formula & space group & theory & formation energy from the elements [eV/atom] \\
\hline
HfZrIr2Co2Cd2 & P-4m2, no. 115 & GGA-PBEsol & -0.30 \\
ScPtCuTl & F-43m, no. 216 & HSE & -0.57 \\